Calculated properties

Formula, Space group, System, Method, Surface energy per unit area [J m-2]
TiN(001) surface, -, 8.5 Å thin film, MEAM (force field), 1.77
NiCu5(001) surface, "P2/m, #10", 18.7 Å thin film, DFT (PBE), 1.33
Cd2ZnS2Se(100) surface, "Imm2, #44", 8.1 Å thin film, DFT (PBEsol), 0.40
AuCuSn2, P-3m1, "(11-20) surface, 6.5 Å film", PET-OMat-S (machine-learned potential), 0.68